Simulation summary

| crystal | method | shortest O–Ir bond length between adsorbate and surface [Å] | shortest C–Ir bond length between adsorbate and surface [Å] | intra-adsorbate O–C bond length [Å] | intra-adsorbate C–H bond length [Å] | adsorbate C–C bond length [Å] | longest C-F bond length in the adsorbate [Å] |
|---|---|---|---|---|---|---|---|
| CF3CHO/Ir(211) | rev-vdW-DF2 | 1.96 | 2.10 | 1.39 | 1.11 | 1.53 | 1.36 |